Computed values

GGA-PBEsol gives orthorhombic GaAlNSb [Pmm2, No. 25] an E_f of -0.18 eV atom⁻¹.
EAM (force field) predicts that L12 Fe3Pt (under biaxial strain of +2% in the (001) plane) (remark: without LO-TO splitting) has a highest phonon wavenumber at q = 0 (without LO–TO splitting) of 279 cm^-1.